First-principles data

crystal; case; method; remark; result
a free-standing (201) film of 5 cation layers cut from antipolar orthorhombic (Pbca) ZrO2; indexed on a 10.1 × 5.3 × 5.1 Å cell, bare; LDA on r2SCAN+rVV10 geometries; "not checked against measurements; it may have no barrier to the lower form; only metastable"; "surface energy γ (mean of both faces) 1.7 J/m2; energy with respect to the bulk monoclinic (P21/c) phase 820.0 meV per cation; absolute vacuum-level difference between the two surfaces 0.24 eV"
a free-standing (011) film of 8 cation layers cut from monoclinic (P21/c) HfO2; with 1 × (O added as a peroxide) on each face per 37 Å² cell; LDA on r2SCAN+rVV10 geometries; not checked against measurements; "surface energy γ (mean of both faces, relative to the crystal and free O2 at 0 K) 1.7 J/m2; total energy referenced to the bulk monoclinic (P21/c) crystal and isolated O₂ molecules at T = 0 K 505.9 meV per cation; peroxide formation energy per added O, referenced to the clean slab and O₂ (negative = exothermic) -0.215 eV; absolute vacuum-level difference between the two surfaces 0.00 eV"
freestanding (110)-oriented Hf₀.₅Zr₀.₅O₂ thin film 8 cation layers thick, cut from the ferroelectric orthorhombic Pca2_1 phase; P ∥ c, alternating Hf/Zr planes, 3 HCl(ads)/37 Å² on each face; r2SCAN+rVV10; not checked against measurements; "surface energy γ (mean of both faces, relative to the crystal and free HCl at 0 K) -0.3 J/m2; total energy referenced to the bulk monoclinic (P21/c) crystal and isolated HCl molecules at T = 0 K -55.7 meV per cation; energy of the uncleaved crystal above the bulk monoclinic phase (space group P21/c) 39.3 meV per cation; ΔE_ads per HCl vs. the bare slab (exothermic if negative) -1.757 eV"